Relaxed structures from a DFT study of the etch step *RuO3 + *Cl → RuO3Cl(g) (the Ru is an adatom, and takes Cl from the terrace) on Ru(10-10) with 6.5 Cl per nm² on its terrace

They can include metastable forms and reference structures, such as a clean host or a free molecule. Learned potentials proposed many of the starting structures, and made any amorphous part.

A slab (Cl6O3Ru65), relaxed in r2SCAN+rVV10 with the first 32 atoms held:
74
Lattice="10.788 0 0 -5.394 8.5036 0 0 0 22.5" pbc="T T F"
Ru 0 1.063 6
Ru 2.697 1.063 6
Ru 5.394 1.063 6
Ru 8.091 1.063 6
Ru -2.697 5.315 6
Ru 0 5.315 6
Ru 2.697 5.315 6
Ru 5.394 5.315 6
Ru -1.349 3.189 6.779
Ru 1.349 3.189 6.779
Ru 4.046 3.189 6.779
Ru 6.743 3.189 6.779
Ru -4.045 7.441 6.779
Ru -1.348 7.441 6.779
Ru 1.349 7.441 6.779
Ru 4.046 7.441 6.779
Ru 1.349 1.063 8.336
Ru 4.045 1.063 8.336
Ru 6.743 1.063 8.336
Ru 9.44 1.063 8.336
Ru -1.349 5.315 8.336
Ru 1.349 5.315 8.336
Ru 4.046 5.315 8.336
Ru 6.743 5.315 8.336
Ru 0 3.189 9.114
Ru 2.697 3.189 9.114
Ru 5.394 3.189 9.114
Ru 8.091 3.189 9.114
Ru -2.697 7.441 9.114
Ru 0 7.441 9.114
Ru 2.697 7.441 9.114
Ru 5.394 7.441 9.114
Ru 0.003 1.058 10.709
Ru 2.695 1.063 10.716
Ru 5.398 1.067 10.713
Ru 8.093 1.064 10.707
Ru -2.689 5.319 10.71
Ru -0.002 5.319 10.697
Ru 2.701 5.31 10.702
Ru 5.427 5.312 10.67
Ru 6.75 3.202 11.448
Ru 1.348 7.452 11.45
Ru -1.346 3.171 11.47
Ru 1.342 3.201 11.457
Ru 4.058 3.187 11.47
Ru -1.343 7.428 11.467
Ru 4.054 7.427 11.463
Ru -4.041 7.452 11.47
Ru 4.052 1.034 13.004
Ru 9.428 1.04 13.005
Ru 1.355 1.082 13.002
Ru 6.729 1.093 13.001
Ru -1.358 5.282 12.99
Ru 1.337 5.34 12.983
Ru 4.044 5.297 12.958
Ru 6.716 5.328 12.998
Ru 0.008 3.193 13.748
Ru 8.069 3.197 13.749
Ru -2.673 7.439 13.748
Ru -0.009 7.429 13.735
Ru 2.689 3.235 13.817
Ru 5.381 3.221 13.803
Ru 2.707 7.411 13.767
Ru 5.374 7.434 13.762
O 1.389 6.244 14.914
O 4.083 3.572 15.233
Ru 3.097 5.34 15.337
Cl 4.073 0.097 15.408
Cl 9.432 0.205 15.364
Cl 1.311 1.944 15.378
Cl 6.786 1.98 15.396
Cl -1.309 4.445 15.352
Cl 6.746 6.236 15.37
O 3.784 5.642 16.848

A slab (Cl6O3Ru65, net moment 0.3 μB), relaxed in r2SCAN+rVV10 with the first 32 atoms held:
74
Lattice="10.788 0 0 -5.394 8.5036 0 0 0 22.5" pbc="T T F"
Ru 0 1.063 6
Ru 2.697 1.063 6
Ru 5.394 1.063 6
Ru 8.091 1.063 6
Ru -2.697 5.315 6
Ru 0 5.315 6
Ru 2.697 5.315 6
Ru 5.394 5.315 6
Ru -1.349 3.189 6.779
Ru 1.349 3.189 6.779
Ru 4.046 3.189 6.779
Ru 6.743 3.189 6.779
Ru -4.045 7.441 6.779
Ru -1.348 7.441 6.779
Ru 1.349 7.441 6.779
Ru 4.046 7.441 6.779
Ru 1.349 1.063 8.336
Ru 4.045 1.063 8.336
Ru 6.743 1.063 8.336
Ru 9.44 1.063 8.336
Ru -1.349 5.315 8.336
Ru 1.349 5.315 8.336
Ru 4.046 5.315 8.336
Ru 6.743 5.315 8.336
Ru 0 3.189 9.114
Ru 2.697 3.189 9.114
Ru 5.394 3.189 9.114
Ru 8.091 3.189 9.114
Ru -2.697 7.441 9.114
Ru 0 7.441 9.114
Ru 2.697 7.441 9.114
Ru 5.394 7.441 9.114
Ru 0.002 1.058 10.708
Ru 2.695 1.063 10.714
Ru 5.398 1.067 10.712
Ru 8.092 1.064 10.706
Ru -2.689 5.319 10.708
Ru -0.002 5.319 10.695
Ru 2.701 5.31 10.7
Ru 5.426 5.311 10.669
Ru 6.75 3.202 11.447
Ru 1.348 7.452 11.45
Ru -1.346 3.171 11.469
Ru 1.341 3.201 11.457
Ru 4.057 3.187 11.47
Ru -1.344 7.428 11.467
Ru 4.054 7.427 11.463
Ru -4.042 7.452 11.47
Ru 4.052 1.034 13.001
Ru 9.427 1.041 13.003
Ru 1.355 1.082 13.001
Ru 6.729 1.093 12.999
Ru -1.358 5.281 12.988
Ru 1.336 5.34 12.981
Ru 4.044 5.297 12.956
Ru 6.717 5.328 12.996
Ru 0.008 3.193 13.747
Ru 8.068 3.197 13.748
Ru -2.673 7.439 13.747
Ru -0.011 7.429 13.735
Ru 2.688 3.235 13.817
Ru 5.383 3.222 13.802
Ru 2.709 7.409 13.768
Ru 5.373 7.433 13.76
O 1.386 6.251 14.911
O 4.084 3.57 15.231
Ru 3.089 5.335 15.337
Cl 4.073 0.097 15.409
Cl 9.433 0.202 15.365
Cl 1.31 1.942 15.377
Cl 6.787 1.98 15.397
Cl -1.309 4.444 15.353
Cl 6.745 6.237 15.371
O 3.767 5.624 16.855

A slab (Cl6O3Ru65), relaxed in r2SCAN+rVV10 with the first 32 atoms held:
74
Lattice="10.788 0 0 -5.394 8.5036 0 0 0 22.5" pbc="T T F"
Ru 0 1.063 6
Ru 2.697 1.063 6
Ru 5.394 1.063 6
Ru 8.091 1.063 6
Ru -2.697 5.315 6
Ru 0 5.315 6
Ru 2.697 5.315 6
Ru 5.394 5.315 6
Ru -1.349 3.189 6.779
Ru 1.349 3.189 6.779
Ru 4.046 3.189 6.779
Ru 6.743 3.189 6.779
Ru -4.045 7.441 6.779
Ru -1.348 7.441 6.779
Ru 1.349 7.441 6.779
Ru 4.046 7.441 6.779
Ru 1.349 1.063 8.336
Ru 4.045 1.063 8.336
Ru 6.743 1.063 8.336
Ru 9.44 1.063 8.336
Ru -1.349 5.315 8.336
Ru 1.349 5.315 8.336
Ru 4.046 5.315 8.336
Ru 6.743 5.315 8.336
Ru 0 3.189 9.114
Ru 2.697 3.189 9.114
Ru 5.394 3.189 9.114
Ru 8.091 3.189 9.114
Ru -2.697 7.441 9.114
Ru 0 7.441 9.114
Ru 2.697 7.441 9.114
Ru 5.394 7.441 9.114
Ru 0 1.063 10.708
Ru 2.698 1.059 10.716
Ru 5.394 1.063 10.723
Ru 8.09 1.067 10.716
Ru -2.697 5.315 10.713
Ru -0.022 5.322 10.669
Ru 2.697 5.315 10.684
Ru 5.415 5.307 10.669
Ru 1.336 3.196 11.434
Ru 4.058 7.433 11.434
Ru -1.351 3.178 11.474
Ru 4.05 3.192 11.473
Ru 6.741 3.203 11.458
Ru -1.347 7.426 11.458
Ru 1.344 7.438 11.473
Ru -4.043 7.451 11.474
Ru 4.062 1.026 13.01
Ru 9.429 1.046 12.997
Ru 1.36 1.08 12.996
Ru 6.726 1.101 13.01
Ru -1.321 5.3 12.998
Ru 1.371 5.299 12.96
Ru 4.023 5.331 12.96
Ru 6.715 5.329 12.998
Ru 0.021 3.198 13.751
Ru 2.682 3.231 13.807
Ru 5.37 3.239 13.815
Ru 8.059 3.205 13.753
Ru -2.665 7.424 13.754
Ru 0.024 7.391 13.816
Ru 2.711 7.399 13.807
Ru 5.373 7.431 13.751
O 4.02 3.68 15.207
Ru 2.696 5.315 15.236
O 1.374 6.95 15.209
Cl 4.011 0.16 15.381
Cl 9.48 0.203 15.362
Cl 1.308 1.923 15.363
Cl 6.776 1.965 15.381
Cl -1.324 4.415 15.364
Cl 6.718 6.215 15.364
O 2.692 5.311 16.932

A slab (Cl6O3Ru65), relaxed in r2SCAN+rVV10 with the first 32 atoms held:
74
Lattice="10.788 0 0 -5.394 8.5036 0 0 0 22.5" pbc="T T F"
Ru 0 1.063 6
Ru 2.697 1.063 6
Ru 5.394 1.063 6
Ru 8.091 1.063 6
Ru -2.697 5.315 6
Ru 0 5.315 6
Ru 2.697 5.315 6
Ru 5.394 5.315 6
Ru -1.349 3.189 6.779
Ru 1.349 3.189 6.779
Ru 4.046 3.189 6.779
Ru 6.743 3.189 6.779
Ru -4.045 7.441 6.779
Ru -1.348 7.441 6.779
Ru 1.349 7.441 6.779
Ru 4.046 7.441 6.779
Ru 1.349 1.063 8.336
Ru 4.045 1.063 8.336
Ru 6.743 1.063 8.336
Ru 9.44 1.063 8.336
Ru -1.349 5.315 8.336
Ru 1.349 5.315 8.336
Ru 4.046 5.315 8.336
Ru 6.743 5.315 8.336
Ru 0 3.189 9.114
Ru 2.697 3.189 9.114
Ru 5.394 3.189 9.114
Ru 8.091 3.189 9.114
Ru -2.697 7.441 9.114
Ru 0 7.441 9.114
Ru 2.697 7.441 9.114
Ru 5.394 7.441 9.114
Ru 0.003 1.062 10.704
Ru 2.697 1.063 10.719
Ru 5.396 1.062 10.717
Ru 8.086 1.067 10.707
Ru -2.693 5.321 10.713
Ru -0.015 5.32 10.683
Ru 2.709 5.305 10.688
Ru 5.42 5.311 10.674
Ru 6.74 3.2 11.446
Ru -1.353 3.176 11.466
Ru 1.341 3.208 11.454
Ru 4.055 3.181 11.482
Ru -1.338 7.427 11.475
Ru 1.347 7.44 11.467
Ru 4.056 7.428 11.458
Ru -4.041 7.452 11.468
Ru 4.067 1.016 13.027
Ru 1.355 1.089 12.999
Ru 6.72 1.087 12.999
Ru 9.444 1.065 12.989
Ru -1.364 5.287 12.987
Ru 1.33 5.33 13.007
Ru 4.017 5.313 12.957
Ru 6.707 5.331 12.996
Ru 8.056 3.199 13.743
Ru 2.72 7.459 13.698
Ru 5.398 7.454 13.748
Ru -0.012 3.185 13.752
Ru 2.688 3.215 13.809
Ru 5.347 3.241 13.805
Ru -2.697 7.441 13.757
Ru 0.085 7.395 13.78
O 1.004 5.88 14.955
O 4.043 3.742 15.218
Cl 9.419 0.209 15.329
Cl -1.4 4.399 15.35
Ru 2.898 5.43 15.284
Cl 4.086 0.104 15.386
Cl 1.313 1.972 15.396
Cl 6.763 1.997 15.392
Cl 6.708 6.236 15.376
O 3.446 5.965 16.793

A slab (Cl6O3Ru65, net moment 0.3 μB), relaxed in r2SCAN+rVV10 with the first 32 atoms held:
74
Lattice="10.788 0 0 -5.394 8.5036 0 0 0 22.5" pbc="T T F"
Ru 0 1.063 6
Ru 2.697 1.063 6
Ru 5.394 1.063 6
Ru 8.091 1.063 6
Ru -2.697 5.315 6
Ru 0 5.315 6
Ru 2.697 5.315 6
Ru 5.394 5.315 6
Ru -1.349 3.189 6.779
Ru 1.349 3.189 6.779
Ru 4.046 3.189 6.779
Ru 6.743 3.189 6.779
Ru -4.045 7.441 6.779
Ru -1.348 7.441 6.779
Ru 1.349 7.441 6.779
Ru 4.046 7.441 6.779
Ru 1.349 1.063 8.336
Ru 4.045 1.063 8.336
Ru 6.743 1.063 8.336
Ru 9.44 1.063 8.336
Ru -1.349 5.315 8.336
Ru 1.349 5.315 8.336
Ru 4.046 5.315 8.336
Ru 6.743 5.315 8.336
Ru 0 3.189 9.114
Ru 2.697 3.189 9.114
Ru 5.394 3.189 9.114
Ru 8.091 3.189 9.114
Ru -2.697 7.441 9.114
Ru 0 7.441 9.114
Ru 2.697 7.441 9.114
Ru 5.394 7.441 9.114
Ru 0.002 1.062 10.702
Ru 2.698 1.063 10.718
Ru 5.395 1.062 10.715
Ru 8.086 1.067 10.705
Ru -2.694 5.321 10.712
Ru -0.015 5.32 10.682
Ru 2.708 5.305 10.686
Ru 5.419 5.31 10.673
Ru 6.74 3.199 11.446
Ru -1.353 3.176 11.466
Ru 1.341 3.208 11.454
Ru 4.054 3.181 11.482
Ru -1.338 7.426 11.475
Ru 1.346 7.44 11.466
Ru 4.056 7.427 11.458
Ru -4.042 7.452 11.468
Ru 4.067 1.017 13.025
Ru 1.354 1.089 12.998
Ru 6.72 1.087 12.998
Ru 9.444 1.064 12.987
Ru -1.364 5.287 12.986
Ru 1.33 5.33 13.006
Ru 4.017 5.313 12.956
Ru 6.707 5.331 12.994
Ru 8.056 3.199 13.743
Ru 2.719 7.458 13.698
Ru 5.398 7.454 13.747
Ru -0.012 3.184 13.751
Ru 2.687 3.214 13.808
Ru 5.348 3.241 13.804
Ru -2.697 7.442 13.756
Ru 0.085 7.395 13.779
O 1.004 5.881 14.954
O 4.043 3.742 15.218
Cl 9.418 0.208 15.329
Cl -1.399 4.399 15.35
Ru 2.897 5.427 15.283
Cl 4.086 0.102 15.386
Cl 1.312 1.971 15.396
Cl 6.763 1.995 15.391
Cl 6.708 6.237 15.377
O 3.45 5.967 16.789

A slab (Cl6O3Ru65, net moment 0.1 μB), relaxed in r2SCAN+rVV10 with the first 32 atoms held:
74
Lattice="10.788 0 0 -5.394 8.5036 0 0 0 22.5" pbc="T T F"
Ru 0 1.063 6
Ru 2.697 1.063 6
Ru 5.394 1.063 6
Ru 8.091 1.063 6
Ru -2.697 5.315 6
Ru 0 5.315 6
Ru 2.697 5.315 6
Ru 5.394 5.315 6
Ru -1.349 3.189 6.779
Ru 1.349 3.189 6.779
Ru 4.046 3.189 6.779
Ru 6.743 3.189 6.779
Ru -4.045 7.441 6.779
Ru -1.348 7.441 6.779
Ru 1.349 7.441 6.779
Ru 4.046 7.441 6.779
Ru 1.349 1.063 8.336
Ru 4.045 1.063 8.336
Ru 6.743 1.063 8.336
Ru 9.44 1.063 8.336
Ru -1.349 5.315 8.336
Ru 1.349 5.315 8.336
Ru 4.046 5.315 8.336
Ru 6.743 5.315 8.336
Ru 0 3.189 9.114
Ru 2.697 3.189 9.114
Ru 5.394 3.189 9.114
Ru 8.091 3.189 9.114
Ru -2.697 7.441 9.114
Ru 0 7.441 9.114
Ru 2.697 7.441 9.114
Ru 5.394 7.441 9.114
Ru 0 1.063 10.707
Ru 2.699 1.059 10.714
Ru 5.393 1.063 10.722
Ru 8.091 1.067 10.714
Ru -2.697 5.315 10.712
Ru -0.021 5.322 10.669
Ru 2.697 5.315 10.683
Ru 5.415 5.307 10.668
Ru 1.336 3.196 11.433
Ru 4.058 7.434 11.433
Ru -1.351 3.178 11.474
Ru 4.049 3.192 11.473
Ru 6.741 3.203 11.458
Ru -1.347 7.427 11.457
Ru 1.344 7.437 11.473
Ru -4.043 7.451 11.474
Ru 4.062 1.025 13.008
Ru 9.429 1.045 12.995
Ru 1.359 1.08 12.996
Ru 6.725 1.1 13.009
Ru -1.321 5.3 12.997
Ru 1.371 5.298 12.958
Ru 4.024 5.331 12.957
Ru 6.715 5.329 12.997
Ru 0.02 3.198 13.75
Ru 2.682 3.231 13.806
Ru 5.37 3.239 13.816
Ru 8.059 3.205 13.752
Ru -2.666 7.424 13.752
Ru 0.024 7.389 13.816
Ru 2.712 7.398 13.806
Ru 5.374 7.431 13.75
O 4.02 3.677 15.208
Ru 2.695 5.314 15.236
O 1.373 6.949 15.207
Cl 4.01 0.159 15.382
Cl 9.48 0.201 15.363
Cl 1.307 1.922 15.362
Cl 6.778 1.965 15.381
Cl -1.324 4.414 15.365
Cl 6.718 6.214 15.365
O 2.686 5.303 16.931

A slab (Cl5Ru64, net moment 0.9 μB), relaxed in r2SCAN+rVV10 with the first 32 atoms held:
69
Lattice="10.788 0 0 -5.394 8.5036 0 0 0 22.5" pbc="T T F"
Ru 0 1.063 6
Ru 2.697 1.063 6
Ru 5.394 1.063 6
Ru 8.091 1.063 6
Ru -2.697 5.315 6
Ru 0 5.315 6
Ru 2.697 5.315 6
Ru 5.394 5.315 6
Ru -1.349 3.189 6.779
Ru 1.349 3.189 6.779
Ru 4.046 3.189 6.779
Ru 6.743 3.189 6.779
Ru -4.045 7.441 6.779
Ru -1.348 7.441 6.779
Ru 1.349 7.441 6.779
Ru 4.046 7.441 6.779
Ru 1.349 1.063 8.336
Ru 4.045 1.063 8.336
Ru 6.743 1.063 8.336
Ru 9.44 1.063 8.336
Ru -1.349 5.315 8.336
Ru 1.349 5.315 8.336
Ru 4.046 5.315 8.336
Ru 6.743 5.315 8.336
Ru 0 3.189 9.114
Ru 2.697 3.189 9.114
Ru 5.394 3.189 9.114
Ru 8.091 3.189 9.114
Ru -2.697 7.441 9.114
Ru 0 7.441 9.114
Ru 2.697 7.441 9.114
Ru 5.394 7.441 9.114
Ru 0.002 1.062 10.684
Ru 2.697 1.051 10.72
Ru 5.391 1.067 10.703
Ru 8.09 1.076 10.715
Ru -2.695 5.314 10.716
Ru -0.01 5.313 10.695
Ru 2.701 5.313 10.688
Ru 5.401 5.315 10.699
Ru 1.348 7.43 11.45
Ru -1.355 3.185 11.464
Ru 1.359 3.191 11.46
Ru 4.04 3.184 11.456
Ru 6.738 3.206 11.489
Ru -4.037 7.442 11.468
Ru -1.342 7.424 11.484
Ru 4.042 7.442 11.461
Ru 1.371 1.084 12.97
Ru 4.053 1.059 13.013
Ru 6.75 1.053 12.965
Ru 9.4 1.051 12.976
Ru -1.337 5.273 13.014
Ru 1.357 5.32 12.985
Ru 4.039 5.311 12.985
Ru 6.722 5.348 13.015
Ru 2.703 3.227 13.689
Ru 5.359 3.21 13.715
Ru 0.067 7.416 13.718
Ru 2.683 7.413 13.684
Ru 0.06 3.18 13.771
Ru 8.024 3.159 13.793
Ru -2.672 7.439 13.756
Ru 5.339 7.455 13.771
Cl 0.03 1.077 15.159
Cl 4.129 0.075 15.399
Cl -1.256 4.451 15.36
Cl 6.703 6.26 15.394
Cl 6.552 2.687 15.699

A slab (Cl5Ru64), relaxed in r2SCAN+rVV10 with the first 32 atoms held:
69
Lattice="10.788 0 0 -5.394 8.5036 0 0 0 22.5" pbc="T T F"
Ru 0 1.063 6
Ru 2.697 1.063 6
Ru 5.394 1.063 6
Ru 8.091 1.063 6
Ru -2.697 5.315 6
Ru 0 5.315 6
Ru 2.697 5.315 6
Ru 5.394 5.315 6
Ru -1.349 3.189 6.779
Ru 1.349 3.189 6.779
Ru 4.046 3.189 6.779
Ru 6.743 3.189 6.779
Ru -4.045 7.441 6.779
Ru -1.348 7.441 6.779
Ru 1.349 7.441 6.779
Ru 4.046 7.441 6.779
Ru 1.349 1.063 8.336
Ru 4.045 1.063 8.336
Ru 6.743 1.063 8.336
Ru 9.44 1.063 8.336
Ru -1.349 5.315 8.336
Ru 1.349 5.315 8.336
Ru 4.046 5.315 8.336
Ru 6.743 5.315 8.336
Ru 0 3.189 9.114
Ru 2.697 3.189 9.114
Ru 5.394 3.189 9.114
Ru 8.091 3.189 9.114
Ru -2.697 7.441 9.114
Ru 0 7.441 9.114
Ru 2.697 7.441 9.114
Ru 5.394 7.441 9.114
Ru 0.001 1.061 10.708
Ru 2.696 1.062 10.708
Ru 5.399 1.065 10.709
Ru 8.086 1.065 10.709
Ru -2.698 5.317 10.709
Ru -0.011 5.312 10.69
Ru 2.708 5.312 10.69
Ru 5.395 5.317 10.709
Ru -1.352 3.176 11.469
Ru 1.349 3.199 11.48
Ru 4.049 3.176 11.469
Ru 6.743 3.209 11.485
Ru -4.046 7.439 11.474
Ru -1.35 7.439 11.478
Ru 1.348 7.428 11.463
Ru 4.046 7.439 11.478
Ru 6.742 1.043 12.953
Ru 1.348 1.058 12.964
Ru 4.053 1.068 13.023
Ru 9.433 1.068 13.023
Ru -1.331 5.278 12.982
Ru 4.028 5.278 12.982
Ru 1.349 5.353 12.979
Ru 6.743 5.357 13.016
Ru 0.042 3.208 13.729
Ru 2.656 3.208 13.729
Ru 5.422 3.203 13.721
Ru 8.063 3.203 13.721
Ru 0.011 7.387 13.727
Ru 2.685 7.387 13.728
Ru -2.671 7.456 13.774
Ru 5.368 7.456 13.774
Cl 4.154 0.15 15.374
Cl 9.331 0.15 15.374
Cl 6.742 6.268 15.39
Cl 6.743 2.883 15.703
Cl 1.349 3.014 15.729

A slab (Cl5Ru64), relaxed in r2SCAN+rVV10 with the first 32 atoms held:
69
Lattice="10.788 0 0 -5.394 8.5036 0 0 0 22.5" pbc="T T F"
Ru 0 1.063 6
Ru 2.697 1.063 6
Ru 5.394 1.063 6
Ru 8.091 1.063 6
Ru -2.697 5.315 6
Ru 0 5.315 6
Ru 2.697 5.315 6
Ru 5.394 5.315 6
Ru -1.349 3.189 6.779
Ru 1.349 3.189 6.779
Ru 4.046 3.189 6.779
Ru 6.743 3.189 6.779
Ru -4.045 7.441 6.779
Ru -1.348 7.441 6.779
Ru 1.349 7.441 6.779
Ru 4.046 7.441 6.779
Ru 1.349 1.063 8.336
Ru 4.045 1.063 8.336
Ru 6.743 1.063 8.336
Ru 9.44 1.063 8.336
Ru -1.349 5.315 8.336
Ru 1.349 5.315 8.336
Ru 4.046 5.315 8.336
Ru 6.743 5.315 8.336
Ru 0 3.189 9.114
Ru 2.697 3.189 9.114
Ru 5.394 3.189 9.114
Ru 8.091 3.189 9.114
Ru -2.697 7.441 9.114
Ru 0 7.441 9.114
Ru 2.697 7.441 9.114
Ru 5.394 7.441 9.114
Ru -0.011 1.061 10.69
Ru 2.708 1.061 10.69
Ru 5.395 1.065 10.709
Ru 8.09 1.065 10.709
Ru -2.698 5.313 10.708
Ru 0.005 5.317 10.709
Ru 2.692 5.317 10.709
Ru 5.395 5.314 10.708
Ru -1.349 3.187 11.478
Ru 1.349 3.176 11.462
Ru 4.046 3.187 11.478
Ru 6.742 3.187 11.474
Ru -1.345 7.428 11.469
Ru 4.042 7.428 11.469
Ru -4.045 7.452 11.48
Ru 1.349 7.46 11.485
Ru 4.027 1.025 12.983
Ru 9.458 1.025 12.983
Ru 1.349 1.101 12.981
Ru 6.743 1.105 13.016
Ru -1.341 5.319 13.023
Ru 1.348 5.295 12.953
Ru 4.038 5.319 13.023
Ru 6.743 5.31 12.964
Ru 0.012 3.137 13.727
Ru 2.685 3.137 13.727
Ru -2.738 7.459 13.73
Ru 0.028 7.455 13.721
Ru 2.669 7.455 13.722
Ru 5.435 7.46 13.73
Ru 5.369 3.204 13.773
Ru 8.117 3.204 13.773
Cl 6.743 2.016 15.39
Cl -1.241 4.402 15.374
Cl 3.938 4.402 15.374
Cl 1.348 7.132 15.703
Cl -4.046 7.24 15.728

A slab (Cl6O3Ru65), relaxed in r2SCAN+rVV10 with the first 32 atoms held:
74
Lattice="10.788 0 0 -5.394 8.5036 0 0 0 22.5" pbc="T T F"
Ru 0 1.063 6
Ru 2.697 1.063 6
Ru 5.394 1.063 6
Ru 8.091 1.063 6
Ru -2.697 5.315 6
Ru 0 5.315 6
Ru 2.697 5.315 6
Ru 5.394 5.315 6
Ru -1.349 3.189 6.779
Ru 1.349 3.189 6.779
Ru 4.046 3.189 6.779
Ru 6.743 3.189 6.779
Ru -4.045 7.441 6.779
Ru -1.348 7.441 6.779
Ru 1.349 7.441 6.779
Ru 4.046 7.441 6.779
Ru 1.349 1.063 8.336
Ru 4.045 1.063 8.336
Ru 6.743 1.063 8.336
Ru 9.44 1.063 8.336
Ru -1.349 5.315 8.336
Ru 1.349 5.315 8.336
Ru 4.046 5.315 8.336
Ru 6.743 5.315 8.336
Ru 0 3.189 9.114
Ru 2.697 3.189 9.114
Ru 5.394 3.189 9.114
Ru 8.091 3.189 9.114
Ru -2.697 7.441 9.114
Ru 0 7.441 9.114
Ru 2.697 7.441 9.114
Ru 5.394 7.441 9.114
Ru 0.001 1.064 10.69
Ru 2.691 1.061 10.722
Ru 5.392 1.064 10.712
Ru 8.094 1.064 10.721
Ru -2.703 5.314 10.706
Ru -0.024 5.309 10.681
Ru 2.691 5.322 10.68
Ru 5.42 5.316 10.685
Ru 4.067 3.187 11.442
Ru 1.322 7.451 11.443
Ru -1.35 3.184 11.459
Ru 1.359 3.187 11.47
Ru 6.734 3.204 11.482
Ru -4.046 7.445 11.463
Ru -1.345 7.435 11.457
Ru 4.046 7.438 11.452
Ru 1.368 5.324 12.932
Ru 1.326 1.054 12.98
Ru 4.036 1.068 13.008
Ru 6.737 1.083 12.997
Ru 9.455 1.061 12.973
Ru -1.323 5.291 12.987
Ru 4.034 5.285 12.961
Ru 6.719 5.339 13
Ru 2.687 3.203 13.733
Ru 8.088 3.198 13.744
Ru -2.648 7.424 13.732
Ru 5.374 3.229 13.796
Ru -0.014 7.371 13.785
Ru 2.701 7.436 13.771
Ru 0.057 3.251 13.88
Ru 5.291 7.378 13.883
Cl 0.039 1.072 15.159
Ru 2.672 5.365 15.188
O 1.291 6.829 15.185
Cl 6.856 1.83 15.318
O 1.557 3.671 15.285
O 3.833 7.034 15.333
Cl 3.956 0.227 15.361
Cl -1.44 4.378 15.447
Cl -3.94 6.278 15.404
Cl 4.469 4.024 15.954

A slab (Cl6O3Ru65), relaxed in r2SCAN+rVV10 with the first 32 atoms held:
74
Lattice="10.788 0 0 -5.394 8.5036 0 0 0 22.5" pbc="T T F"
Ru 0 1.063 6
Ru 2.697 1.063 6
Ru 5.394 1.063 6
Ru 8.091 1.063 6
Ru -2.697 5.315 6
Ru 0 5.315 6
Ru 2.697 5.315 6
Ru 5.394 5.315 6
Ru -1.349 3.189 6.779
Ru 1.349 3.189 6.779
Ru 4.046 3.189 6.779
Ru 6.743 3.189 6.779
Ru -4.045 7.441 6.779
Ru -1.348 7.441 6.779
Ru 1.349 7.441 6.779
Ru 4.046 7.441 6.779
Ru 1.349 1.063 8.336
Ru 4.045 1.063 8.336
Ru 6.743 1.063 8.336
Ru 9.44 1.063 8.336
Ru -1.349 5.315 8.336
Ru 1.349 5.315 8.336
Ru 4.046 5.315 8.336
Ru 6.743 5.315 8.336
Ru 0 3.189 9.114
Ru 2.697 3.189 9.114
Ru 5.394 3.189 9.114
Ru 8.091 3.189 9.114
Ru -2.697 7.441 9.114
Ru 0 7.441 9.114
Ru 2.697 7.441 9.114
Ru 5.394 7.441 9.114
Ru -0.006 1.061 10.722
Ru 2.695 1.064 10.712
Ru 5.398 1.064 10.721
Ru 8.091 1.064 10.69
Ru -2.72 5.309 10.681
Ru -0.006 5.321 10.68
Ru 2.723 5.316 10.685
Ru 5.388 5.315 10.706
Ru 1.37 3.187 11.443
Ru -1.375 7.451 11.443
Ru -1.338 3.186 11.471
Ru 4.037 3.204 11.482
Ru 6.74 3.185 11.46
Ru -4.042 7.434 11.458
Ru 1.349 7.437 11.451
Ru 4.046 7.445 11.463
Ru -1.328 5.324 12.932
Ru 1.34 1.068 13.008
Ru 4.04 1.083 12.998
Ru 6.758 1.061 12.972
Ru 9.417 1.053 12.98
Ru 1.337 5.285 12.961
Ru 4.022 5.339 13
Ru 6.768 5.291 12.989
Ru -0.009 3.202 13.733
Ru 5.391 3.197 13.744
Ru 5.443 7.424 13.732
Ru 2.677 3.229 13.796
Ru -2.71 7.372 13.784
Ru 0.004 7.437 13.771
Ru 8.149 3.249 13.878
Ru 2.594 7.378 13.884
Cl 8.131 1.071 15.16
Ru -0.025 5.364 15.188
O -1.405 6.828 15.185
Cl 4.161 1.829 15.319
O -1.139 3.671 15.286
O 1.136 7.033 15.332
Cl 1.261 0.225 15.363
Cl 6.654 4.386 15.441
Cl 4.151 6.279 15.405
Cl 1.773 4.024 15.954

A slab (Cl6O3Ru65), relaxed in r2SCAN+rVV10 with the first 32 atoms held:
74
Lattice="10.788 0 0 -5.394 8.5036 0 0 0 22.5" pbc="T T F"
Ru 0 1.063 6
Ru 2.697 1.063 6
Ru 5.394 1.063 6
Ru 8.091 1.063 6
Ru -2.697 5.315 6
Ru 0 5.315 6
Ru 2.697 5.315 6
Ru 5.394 5.315 6
Ru -1.349 3.189 6.779
Ru 1.349 3.189 6.779
Ru 4.046 3.189 6.779
Ru 6.743 3.189 6.779
Ru -4.045 7.441 6.779
Ru -1.348 7.441 6.779
Ru 1.349 7.441 6.779
Ru 4.046 7.441 6.779
Ru 1.349 1.063 8.336
Ru 4.045 1.063 8.336
Ru 6.743 1.063 8.336
Ru 9.44 1.063 8.336
Ru -1.349 5.315 8.336
Ru 1.349 5.315 8.336
Ru 4.046 5.315 8.336
Ru 6.743 5.315 8.336
Ru 0 3.189 9.114
Ru 2.697 3.189 9.114
Ru 5.394 3.189 9.114
Ru 8.091 3.189 9.114
Ru -2.697 7.441 9.114
Ru 0 7.441 9.114
Ru 2.697 7.441 9.114
Ru 5.394 7.441 9.114
Ru -0.007 1.058 10.714
Ru 2.696 1.063 10.704
Ru 5.396 1.059 10.721
Ru 8.091 1.064 10.687
Ru -2.726 5.308 10.681
Ru -0.004 5.319 10.683
Ru 2.712 5.324 10.686
Ru 5.391 5.312 10.711
Ru 1.367 3.179 11.421
Ru -1.378 7.443 11.441
Ru -1.342 3.2 11.46
Ru 4.034 3.194 11.475
Ru 6.739 3.185 11.457
Ru -4.039 7.433 11.471
Ru 1.334 7.426 11.48
Ru 4.044 7.444 11.464
Ru 4.055 1.05 13.007
Ru 1.347 1.054 12.988
Ru 6.761 1.072 12.976
Ru 9.417 1.058 12.969
Ru 1.391 5.277 12.992
Ru 4.059 5.347 13
Ru 6.782 5.297 12.985
Ru -1.344 5.353 12.958
Ru -0.01 3.184 13.703
Ru 2.637 3.193 13.747
Ru 5.396 3.186 13.738
Ru 5.414 7.43 13.74
Ru 0.012 7.451 13.73
Ru -2.676 7.391 13.811
Ru 8.157 3.249 13.899
Ru 2.651 7.42 13.879
O 1.832 4.621 14.913
Cl 8.113 1.048 15.171
Ru -0.039 5.324 15.19
Cl 1.202 0.319 15.317
O -1.035 3.577 15.312
O 1.004 7.067 15.33
Cl 4.048 1.942 15.353
Cl 4.17 6.224 15.393
Cl 6.616 4.221 15.505
Cl -1.944 6.493 15.974
